| Crystal | Symmetry | Case | Theory | Remark | Surface energy σ [J/m^2] |
|---|---|---|---|---|---|
| LiBeSb | P63mc | (10-10) surface | DFT (r2SCAN) | - | 0.67 |
| Cs<sub>2</sub>TiMo<sub>3</sub>O<sub>12</sub> | No. 1 | (1-10) surface | DFT (r2SCAN) | may be polar | 0.27 |
| Lu3YC3 | R3c | (32-51) surface | DFT (r2SCAN) | may be polar | 1.66 |
| Cu2VTe2 | P-3m1 | (01-11) surface | r2SCAN+rVV10 | may be polar | 0.57 |
| PtTe<sub>4</sub> | No. 83 | (210) surface | r2SCAN+rVV10 | - | 0.30 |
| GdMnCu<sub>4</sub> | No. 65 | (001) surface | DFT (r2SCAN) | - | 1.51 |
| MnGeN<sub>2</sub> | No. 122 | (213) surface | DFT (r2SCAN) | may be polar | 1.99 |
| BiAsTe3 | R3m | (01-18) surface | r2SCAN+rVV10 | - | 0.33 |
| Mo<sub>2</sub>GeAs | No. 187 | (11-21) surface | DFT (r2SCAN) | - | 2.06 |
| NF<sub>3</sub> | No. 186 | (11-21) surface | r2SCAN+rVV10 | - | 0.10 |
| LuS | P-6m2 | (10-10) surface | DFT (r2SCAN) | - | 1.18 |
| Nb<sub>6</sub>C<sub>5</sub>N | No. 12 | (131) surface | DFT (r2SCAN) | - | 1.54 |
| SiTe2O8 | P-1 | (011) surface | DFT (r2SCAN) | - | 1.09 |
| Ac2BiO2 | Cmce | (312) surface | r2SCAN+rVV10 | - | 0.83 |
| Y<sub>2</sub>Mo<sub>3</sub>O<sub>12</sub> | No. 15 | (010) surface | DFT (r2SCAN) | - | 0.48 |
| CaGe<sub>2</sub>O<sub>5</sub> | No. 55 | (010) surface | DFT (r2SCAN) | - | 1.40 |
| CsBaYWO6 | F-43m | (110) surface | DFT (r2SCAN) | - | 1.02 |
| LiMgAg<sub>6</sub> | No. 225 | (331) surface | DFT (r2SCAN) | - | 1.01 |
| LiCuTe | No. 216 | (110) surface | DFT (r2SCAN) | - | 0.28 |
| rhombohedral LaAlO<sub>3</sub> | - | (12-32) surface | DFT (r2SCAN) | - | 1.57 |
| Sr<sub>5</sub>Pd<sub>4</sub>S | No. 115 | (001) surface | DFT (r2SCAN) | - | 0.38 |
| Fe5CoB2 | Pmmm | (001) surface | DFT (r2SCAN) | - | 2.72 |
| K<sub>4</sub>AgAu | No. 97 | (112) surface | DFT-PBEsol | - | 0.11 |
| MgZrSb | No. 129 | (001) surface | DFT (r2SCAN) | - | 0.61 |
| Ge2AsO6 | P42/mnm | (100) surface | DFT (r2SCAN) | perhaps lowered by a distortion | 0.47 |
| half-Heusler TaPtGa | - | (111) surface | DFT (r2SCAN) | may be polar | 2.13 |
| RbBa2Al5Si3O16 | P1 | (100) surface | DFT (r2SCAN) | may be polar | 1.36 |
| BaAu<sub>2</sub> | No. 191 | (20-21) surface | r2SCAN+rVV10 | - | 0.84 |
| Sc4Zr5 | R-3m | (11-26) surface | DFT (r2SCAN) | - | 1.57 |
| BaRu<sub>3</sub>O<sub>6</sub> | No. 63 | (001) surface | DFT (r2SCAN) | - | 0.86 |
| ternary skutterudite Ge3Ir2Se3 | R-3 | (10-14) surface | r2SCAN+rVV10 | - | 1.39 |
| S | No. 148 | (10-10) surface | r2SCAN+rVV10 | - | 0.20 |